First-principles data

crystal	case	functional	remark	min. Si-O bond distance [angstrom]	d_max(Si–O) [angstrom]	Si–C bond length [angstrom]	surface–adsorbate Si–O bond length [angstrom]
CH3-functionalized a-SiO2 with 4.1 Si-CH3 sites per nm²	surface Si atom (bonded to 2 O and C, and to O of the adsorbate; 1.8 Å below the adsorbate-free surface's top heavy atom) beside reacted benzaldehyde (turned into C8H9O (with CH3 from the slab, on Si)), areal coverage of 0.69 per square nanometer	r2SCAN+rVV10	one small patch, and a learned potential made the glass; other products may be lower	1.63	1.64	1.84	1.62